Compound, Symmetry, Case, Method, Remark, Result
cubic boron arsenide, F4̄3m, "Ru interstitial migration, path: the lowest for long-range travel, charge 0", PBEsol, not checked against measurements, "migration energy 2.05 eV; migration volume ΔVm = ∂Em/∂P 5.1 Å^3; rate of change of the diffusion barrier with equibiaxial tensile strain in the (001) plane, lowest value over orientations -72 meV/%; highest slope of migration energy vs. tensile biaxial strain in the (001) plane among hop orientations -54 meV/%; smallest signed change in migration barrier per unit tensile strain over all orientations, uniaxial stress along [110] -97 meV/%; maximum strain derivative of the migration barrier over orientations, uniaxial stress along [110] (tensile strain positive) 26 meV/%"
diamond cubic silicon, Fd3̄m, "(Au_Si + Oᵢ) complex, total magnetic moment 1 μB for q = 0 and 0 μB for q = -1", HISS, "such barriers missed their lab check, and real ones can be far lower", classical electron capture barrier at charge 0 from the configuration coordinate diagram 0.38 eV; Marcus barrier height for electron trapping at the defect with charge 0 0.30 eV; hole capture barrier from Marcus theory (initial charge state -1) 0.93 eV
gaseous SnH2(OMe), -, name: dihydrido(methoxo)tin, binary-encounter-Bethe (BEB) theory on G0W0 levels//ωB97X-D3(BJ), not checked against measurements, total electron-impact ionization cross section at 70 eV 9.93 Å²; total electron-impact ionization cross section at 100 eV 9.50 Å²; total electron-impact ionization cross section at 200 eV 7.38 Å²; total electron-impact ionization cross section at 500 eV 4.26 Å²; total electron-impact ionization cross section at 1000 eV 2.57 Å²
gas-phase protolysis Pt(CH3)(cod)Cl + HCl → Pt(cod)Cl2 + CH4, -, "cod: 1,5-cyclooctadiene", PBE0-D3(BJ)//ωB97X-D3(BJ), the same calculation in ωB97M-V missed its lab check on transition metals' reaction enthalpies, ΔH of reaction at 298 K -90.3 kJ/mol
cubic Y2O3, Ia-3, "N on O's site next to interstitial H, charge 0, C1 symmetry, local vibrational mode: the 2nd highest of 3, a bend or wag of H across its bond to N", r2SCAN, -, isotopic shift in harmonic frequency on replacing the defect's ¹⁴N with ¹⁵N -0.7 cm^-1
hydroxylated MgO(111) surface (13.1 bridging OH per nm²) after substitution of 9.8 OH per nm² with F, -, "removal of one surface atom as MgF2(g), simulation cell with a 0.92 nm² cross-section parallel to the surface", RPBE//r2SCAN+rVV10, not checked against measurements; an upper bound, "ΔE_removal at the most favorable site found, with any ligands drawn from the surface 4.98 eV"
La on W's site in amorphous W36Si14N50, -, mean over sites, PBEsol on r2SCAN geometries, not checked against measurements; a learned potential made the glass; only 1 site gave a value; sites were chosen for an easy hop of the host's atom, energy gained on bringing a W vacancy from far away to a neighbouring site 1.65 eV; migration barrier into a neighboring W vacancy 0.78 eV
HfC, Fm-3m, "dissolved Pd, rich limits set by the pure elements or spontaneous vacancies, ignoring other compounds", RPBE on r2SCAN geometries, the same calculation in r2SCAN missed its lab check; this route is in doubt, "equilibrium Ea for Hf-vacancy-assisted diffusion from the ground-state site, Hf-rich 12.25 eV; Q (V_Hf mechanism, equilibrium, C-rich, from the most stable site) 9.45 eV"
wet-etch reaction in which aqueous OH⁻ breaks the Ge-Ge bond of germanium modeled as a GeH₂(GeH₃)-GeH₃ cluster, -, "2 additional explicit water molecules, 1 M etchant, direct pathway without adduct formation", ωB97M-V/SMD//B3LYP-D4, this method missed its lab check, "electronic energy of the pre-reaction complex with respect to the separated reactants -21.0 kJ/mol; ΔE_elec of the intermediate (bond ruptured, new substituent on the central atom) relative to infinitely separated reactants 14.8 kJ/mol; electronic energy of the second saddle point (H transfer) relative to the separated-reactant asymptote 63.8 kJ/mol; E_elec(PC) rel. to isolated reactants -6.3 kJ/mol"
BH₂N(C(CH₃)(NCH₃))(CH₃)* → BHN(C(CH₃)(NCH₃))(CH₃)* + H* on the Cu(111) surface, -, -, harmonic transition-state theory on rev-vdW-DF2, this method missed its lab check on barriers, log10 of the fraction of gas-phase collisions with the surface that lead to reaction at 300 °C -1.1
β-Si₃N₄(0001) surface with 6.0 NH₂ groups and 6.0 NH groups per nm², -, "etch step (*N)2(*NH)SiBr + HF(g) → (*N)2(*NH)SiF + HBr(g) (HF replacing Br), computational cell spanning 1.50 nm² in the surface plane", transition-state theory on HSE06-D3(BJ)//r2SCAN+rVV10 with a ωB97M-V cluster correction, r2SCAN+rVV10 missed its lab check on barriers, decadic logarithm of the barrier-crossing rate constant in s⁻¹ from the adsorbed state at 25 °C -15.7; decadic logarithm of the barrier-crossing rate constant in s⁻¹ from the adsorbed state at 250 °C -3.1; decadic logarithm of the barrier-crossing rate constant in s⁻¹ from the adsorbed state at 600 °C 3.6
baddeleyite (zirconia), -, "(Ti_Zr + v_O) complex, charge +1, spin 1/2, on the O site with 3 Zr at a mean 2.09 Å, about C1 symmetry, nucleus: Zr with 6 O at 2.00 to 2.25 Å, 3.59 Å from the atom with the most spin", PBEsol on HSE06 geometries, hardly checked against measurements for such a metal; the isotropic part lacks core polarization, "b(⁹¹Zr) (axial hf coupling, A∥ = a + 2b) -2.31 MHz"